Computed values

Ge substituting for S in free-standing monolayer 2H-WS2 was studied in r²SCAN+rVV10, where its most stable charge with Fermi level in mid gap equals 0.00 e.
free-standing 1T-ZrSe2 monolayer with an Zr interstitial inside the layer was studied in dielectric-dependent range-separated hybrid r²SCAN (remark: a further charge may be stable), where its most stable charge with Fermi level in mid gap equals 2 e, its highest stable charge equals 2 e and its lowest stable charge equals 0.00 e.